Simulation summary

According to HSE06, WRb₃O₃F₃ (R3, no. 146) has a calculated smallest direct gap of 6.164 eV.